{"compound": "La2Au4GaSi3", "space_group": "P-4m2", "system": "germanium substitutional on silicon (4-fold site), 1-in-12 replacement", "method": "r2SCAN", "substitution energy [eV]": -0.04}
{"compound": "Cd7S2Se3Te2", "space_group": "Cm", "system": "antimony substitutional on tellurium (site 2 of 2), 1-in-6 replacement", "method": "PBEsol", "remark": "doubtful: it includes the strain energy of another functional's geometry", "substitution energy [eV]": 1.42}
{"compound": "barium orthothiosilicate", "space_group": "P2_1/m", "system": "aluminum substitutional on silicon, 1-in-4 replacement", "method": "mBEEF", "remark": "doubtful: it includes the strain energy of another functional's geometry", "substitution energy [eV]": 0.79}
{"compound": "indium(II) bromide", "space_group": "Pnna", "system": "lead substitutional on indium (4-fold site), 1-in-16 replacement", "method": "MACE-MPA-0 (machine-learned potential)", "substitution energy [eV]": 0.42}
{"compound": "Mg2Ni3In3", "space_group": "P63/mcm", "system": "Ge substituting for In, 1 in 12", "method": "mBEEF", "remark": "doubtful: it includes the strain energy of another functional's geometry", "substitution energy [eV]": -0.21}
{"compound": "Ca2Ga2O5", "space_group": "Ima2", "system": "cadmium substitutional on calcium, 1-in-8 replacement", "method": "PBEsol", "substitution energy [eV]": 4.36}
{"compound": "Ti3MnRh2", "space_group": "P4/mmm", "system": "tungsten substitutional on titanium (14-fold site), 1-in-12 replacement", "method": "LDA", "remark": "doubtful: it includes the strain energy of another functional's geometry", "substitution energy [eV]": 1.59}
{"compound": "Ti4CoSn", "space_group": "P4/mcc", "system": "Cd substituting for Sn, 1 in 4", "method": "r2SCAN+SOC", "substitution energy [eV]": 0.83}
{"compound": "Au7In6Sn2", "space_group": "R3", "system": "gallium substitutional on indium (11-fold site), 1-in-12 replacement", "method": "HSE06", "substitution energy [eV]": -0.12}
{"compound": "Nb2PdSi2", "space_group": "P4/mbm", "system": "hafnium substitutional on niobium, 1-in-12 replacement", "method": "rev-vdW-DF2", "remark": "doubtful: it includes the strain energy of another functional's geometry", "substitution energy [eV]": -0.78}
{"compound": "CoAgAl2", "space_group": "P-3m1", "system": "tin substitutional on aluminum, 1-in-18 replacement", "method": "r2SCAN", "remark": "doubtful", "substitution energy [eV]": 1.15}
{"compound": "Ga2SeTe2", "space_group": "Cm", "system": "Bi substituting for Te, 1 in 14", "method": "r2SCAN", "substitution energy [eV]": 1.48}